{"formula": "NiRhV2", "sg": "No. 123", "xc": "HISS", "lowest zone-center optical phonon frequency (negative if imaginary) [cm⁻¹]": 113.3}
{"formula": "InCu7", "sg": "No. 225", "xc": "PBEsol", "lowest zone-center optical phonon frequency (negative if imaginary) [cm⁻¹]": 78.96}
{"formula": "InPd2Hf", "sg": "No. 123", "case": "+1.6% isotropic strain within the (001) plane", "xc": "MACE-MPA-0 (machine-learned potential)", "lowest zone-center optical phonon frequency (negative if imaginary) [cm⁻¹]": 70.72}
{"formula": "Ni4Pd4Si3Ge", "sg": "No. 107", "xc": "PET-OMat-S (machine-learned potential)", "lowest zone-center optical phonon frequency (negative if imaginary) [cm⁻¹]": 89.06}
{"formula": "Pb2HgSr4", "sg": "No. 166", "xc": "PBEsol", "lowest zone-center optical phonon frequency (negative if imaginary) [cm⁻¹]": 37.21}
{"formula": "carbonyl sulphide", "sg": "No. 160", "case": "at 2 gigapascals", "xc": "LDA", "lowest zone-center optical phonon frequency (negative if imaginary) [cm⁻¹]": 152.1}
{"formula": "CdLi5", "sg": "P-62m", "xc": "PET-MAD-S 1.6 (machine-learned potential)", "lowest zone-center optical phonon frequency (negative if imaginary) [cm⁻¹]": 118.2}
{"formula": "Ta5Co4Mo", "sg": "P4/mmm", "xc": "PBEsol", "lowest zone-center optical phonon frequency (negative if imaginary) [cm⁻¹]": 36.32}
{"formula": "AgMg3Nb6", "sg": "No. 38", "xc": "PET-OMat-S (machine-learned potential)", "lowest zone-center optical phonon frequency (negative if imaginary) [cm⁻¹]": 65.96}
{"formula": "BeCuGaTe3", "sg": "Cc", "xc": "MACE-MPA-0+D3(BJ) (machine-learned potential)", "lowest zone-center optical phonon frequency (negative if imaginary) [cm⁻¹]": 50.05}
{"formula": "TiZnCu2S2Se2", "sg": "No. 42", "xc": "PET-MAD-S 1.6 (machine-learned potential)", "lowest zone-center optical phonon frequency (negative if imaginary) [cm⁻¹]": 67.98}
{"formula": "Mn2Ba6N6O", "sg": "No. 148", "xc": "PBEsol", "lowest zone-center optical phonon frequency (negative if imaginary) [cm⁻¹]": 56.20}